Computed values

Q: What does PBEsol give for ordered Sr$_{0.25}$Ca$_{0.75}$Si$_2$ (#21)?
A: The mixing energy relative to SrSi$_2$ and CaSi$_2$ in the I41/amd structure is 3.892 meV atom⁻¹.

Task: estimate the PBE+D3(BJ) result for ordered Sr$_{0.75}$Ca$_{0.25}$Si$_2$ (#21) (remark: doubtful: it includes the strain energy of another functional's geometry).
Answer: mixing energy relative to SrSi$_2$ and CaSi$_2$ in the I41/amd structure 4.882 meV atom⁻¹